Simulation summary

When CaNiSi2 (P63/mmc) (-1% uniaxial strain along [0001]) is calculated with rev-vdW-DF2, the theoretical bandgap is 0.00 eV.